Calculated properties

* diamond (C), Ni substitutional (Ni_{C}), charge 0, spin 1, about C3v symmetry, nucleus: C with 4 C at 1.52 to 1.55 Å, 2.47 Å from the atom with the most spin, mean of 3 alike: r²SCAN on HSE06 geometries (remark: in a test radical the isotropic part was over 25% off the all-electron value) isotropic ¹³C hyperfine coupling a -6.36 MHz, axial ¹³C hyperfine coupling b (A∥ = a + 2b) 0.63 MHz
* elementary step SiCl₂SiCl₃* → SiCl₃* + SiCl₂* on Ti₅Si₃(0001) with mixed Si/Ti termination: harmonic transition-state theory on r²SCAN+rVV10//rev-vdW-DF2 (remark: the same calculation in rev-vdW-DF2 missed its lab check on barriers; run without spin, with rev-vdW-DF2's change with spin added; the program warned about an electronic state) log10 of the forward rate constant in s⁻¹ (200 °C) 8.1, log10 of the forward rate constant in s⁻¹ (300 °C) 8.8, log10 of the forward rate constant in s⁻¹ (400 °C) 9.3, log10 of the backward rate constant in s⁻¹ (300 °C, per site at unit coverages) -9.6
* amorphous phase of In-Ga-Zn-O with 1:3:6 cation stoichiometry, In atom (bonded to 5 O at 2.02 to 2.20 Å), pristine, quenched model 7: r²SCAN with semicore states (remark: such values missed their lab check, which had only other elements; a learned potential made the glass) quadrupole coupling C_Q of ¹¹⁵In 180 MHz
* amorphous gallium-zinc oxide (1:2 Ga:Zn), Zn atom (bonded to 4 O; 4.00 Å from the defect) at an O vacancy holding one H (charge -1; as H on metal; the missing O was bonded to 1 Ga and 2 Zn; nearest metals Zn at 1.4 Å, Ga at 1.6 Å, Zn at 2.3 Å, Zn at 3.2 Å and Zn at 3.3 Å): LAK on r²SCAN geometries (remark: such values missed their lab check; a learned potential made the glass; metals trap two of the electrons, and in HSE06 such forms are almost never as stable as charge +1) quadrupole coupling C_Q of ⁶⁷Zn 18.7 MHz
* reaction of [Cr(C2H4NO2)(H2O)4]²⁺ with C2H4NO2⁻ in water to give [Cr(C2H4NO2)2(H2O)2]⁺ and 2 H2O, ligand, in any protonation state: glycinate: r²SCAN-D4/SMD//B3LYP-D4 with 12 explicit outer waters (remark: the same calculation in ωB97M-V/SMD missed its lab check; the method's mean absolute error on like measurements is 2.9 log units) log10 of the binding constant at 25 °C 8.2
* NiSi(010) (clean surface, Pnma indexing, b = shortest axis), F atom (bonded to Si of the surface; one of 3 alike) of reacted ClF3 (split into Cl (on Si) and 3 × F (on Si)), surface coverage 0.89 nm⁻²: RPBE ΔSCF on r²SCAN+rVV10 geometries (remark: not checked against measurements; the thin slab distorts; the surface is metastable, as it has a lower form; other products may be lower) core-level F 1s binding-energy shift (relative to F bonded to Cl in gaseous ClF3, a mean over 3 such atoms, after adding the adsorbate-free surface's work function) -3.67 eV
* amorphous In-Ga-Zn oxide (In:Ga:Zn = 3:2:1), In atom (bonded to 5 O at 2.09 to 2.21 Å), defect-free, quenched sample 8: LAK on r²SCAN geometries (remark: such values missed their lab check, which had only other elements; a learned potential made the glass) quadrupole coupling C_Q of ¹¹⁵In -129 MHz
* Si-N bond breaking by H2O (NH3-assisted, aqueous, Si3N4 cluster model Si(NHSiH3)(OH)2-NHSiH3), associative pathway, 3 additional explicit waters, etchant concentration 1 mol/L: PBE0-D3(BJ)/SMD//B3LYP-D4 (remark: this method missed its lab check; in ωB97M-V/SMD it lies below a neighboring minimum, so is no barrier from that side) Gibbs energy of the third transition state relative to the separated reactants (Si-N breaks, 25 °C) 37.8 kJ/mol